Ru(PF3)3 adsorbed on Ru(0001) was studied in rev-vdW-DF2 (remark: this method missed its lab check; some starts fell apart, so it may be short-lived), where its ΔE_f [Ru(s), HF(g), PH3(g), H2(g) reference] equals -7.51 eV.
Within optB88-vdW//r²SCAN+rVV10, the reaction RuO4 → RuO3* + O* at a full inhibitor layer of butanethiol (bound by BuSH → C4H9S* + ½ H2; 6.1 per nm²) on clean (111) facet of Cu (1.48 nm² cell) (remark: not checked against measurements; includes a rearrangement of the surface; the inhibitors move aside, over an unknown barrier) is found to have a final-state energy with products adsorbed, relative to reactants at infinite separation of -1.43 eV.